DFT results

compound; case; method; remark; isotropic ²⁹Si hyperfine coupling a [MHz]; axial ²⁹Si hyperfine coupling b (A∥ = a + 2b) [MHz]
Si; Au–Cr defect pair (Au_Si–Cr_i), charge 0, spin 3/2, about C3v symmetry, nucleus: Si with 4 Si at 2.36 to 2.42 Å and 1 Cr at 2.75 Å, 2.75 Å from the atom with the most spin, mean of 3 alike; HSE06 hybrid DFT; "may be spin-contaminated; sensitive to the k-mesh; the isotropic part lacks core polarization"; 3.20; -1.89
4H-SiC; Be–Be defect pair (Be_Si–Be_Si), 4H polytype, charge -1, spin 1/2, on the hexagonal site of Si and the hexagonal site of Si, about C1 symmetry, nucleus: Si with 4 C at 1.84 to 1.93 Å, 1.87 Å from the atom with the most spin; r²SCAN on HSE06 geometries; the isotropic part lacks core polarization; 23.4; -0.85